* vacancy-ordered double perovskite Cs2PtBr6 [Fm-3m], electrons: HSE06 + SOC thermopower S with 1e+18 carriers/cm³ at 300 K -508 uV/K, thermopower S with 1e+19 carriers/cm³ at 300 K -312 uV/K, thermopower S with 1e+20 carriers/cm³ at 300 K -135 uV/K, thermopower S with 1e+21 carriers/cm³ at 300 K -34 uV/K
* orthorhombic BiAsS₃ [Pnma, no. 62], hole carriers: r2SCAN + SOC (remark: The undoped crystal's own electrons and holes change the coefficient by 10 μV/K or more up to 10¹⁹ per cm³ at 900 K, and the second set's often at heavier doping and lower temperature too. Those values hang on the gap, and on giving electrons and holes the same relaxation time. r2SCAN usually makes a gap too narrow. HSE06 gives these bands a gap of 1.29 eV) thermopower S with 1e+18 carriers/cm³ at 300 K 612 uV/K, thermopower S with 1e+19 carriers/cm³ at 300 K 416 uV/K, thermopower S with 1e+20 carriers/cm³ at 300 K 233 uV/K, thermopower S with 1e+21 carriers/cm³ at 300 K 76 uV/K
* La3CuSiS7 [P63], electrons: HSE06 + SOC thermopower S with 1e+18 carriers/cm³ at 300 K -530 uV/K, thermopower S with 1e+19 carriers/cm³ at 300 K -333 uV/K, thermopower S with 1e+20 carriers/cm³ at 300 K -149 uV/K, thermopower S with 1e+21 carriers/cm³ at 300 K -21 uV/K
* trigonal Ba₂SrTe₃ [P3̄m1, no. 164], electrons in the conduction band: HSE06 + SOC thermopower S with 1e+18 carriers/cm³ at 300 K -483 uV/K, thermopower S with 1e+19 carriers/cm³ at 300 K -288 uV/K, thermopower S with 1e+20 carriers/cm³ at 300 K -115 uV/K, thermopower S with 1e+21 carriers/cm³ at 300 K -28 uV/K
* orthorhombic Sr₂Zn₃O₅ [Immm, no. 71], hole carriers: r2SCAN + SOC (remark: The undoped crystal's own electrons and holes change the coefficient by 10 μV/K or more up to 10¹⁸ per cm³ at 900 K, and the second set's often at heavier doping and lower temperature too. Those values hang on the gap, and on giving electrons and holes the same relaxation time. r2SCAN usually makes a gap too narrow. HSE06 gives these bands a gap of 2.01 eV) thermopower S with 1e+18 carriers/cm³ at 300 K 636 uV/K, thermopower S with 1e+19 carriers/cm³ at 300 K 438 uV/K, thermopower S with 1e+20 carriers/cm³ at 300 K 240 uV/K, thermopower S with 1e+21 carriers/cm³ at 300 K 61 uV/K
* teepleite (Na₂[B(OH)₄]Cl), hole carriers: r2SCAN + SOC (remark: The holes are so heavy that they may hop rather than move in bands, which the calculation assumes) thermopower S with 1e+18 carriers/cm³ at 300 K 731 uV/K, thermopower S with 1e+19 carriers/cm³ at 300 K 533 uV/K, thermopower S with 1e+20 carriers/cm³ at 300 K 336 uV/K, thermopower S with 1e+21 carriers/cm³ at 300 K 146 uV/K
* LiScGeO4 [Pnma], holes: r2SCAN + SOC thermopower S with 1e+18 carriers/cm³ at 300 K 695 uV/K, thermopower S with 1e+19 carriers/cm³ at 300 K 497 uV/K, thermopower S with 1e+20 carriers/cm³ at 300 K 302 uV/K, thermopower S with 1e+21 carriers/cm³ at 300 K 132 uV/K
* orthorhombic Sc₂Pt₃Si₂ [Pbam, no. 55], hole carriers: HSE06 + SOC thermopower S with 1e+18 carriers/cm³ at 300 K 16 uV/K, thermopower S with 1e+19 carriers/cm³ at 300 K 16 uV/K, thermopower S with 1e+20 carriers/cm³ at 300 K 16 uV/K, thermopower S with 1e+21 carriers/cm³ at 300 K 12 uV/K